DFT results

- isolated neutral Ga–Kr diatomic system, lowest-energy state found, classical scattering from the repulsive branch, as a function of c.m. collision energy: scalar-relativistic ωB97M-V (remark: not checked against measurements) MTCS at 100 eV 4.18 Å², MTCS at 300 eV 2.51 Å², MTCS at 1000 eV 1.39 Å², MTCS at 3000 eV 0.722 Å²
- gas-phase addition of CH3OH to MoO2F2 to form MoO(CH3O)(OH)F2: PW6B95-D3(BJ)//ωB97X-D3(BJ) (remark: not checked against measurements) ΔH_rxn at 298 K -46.7 kJ/mol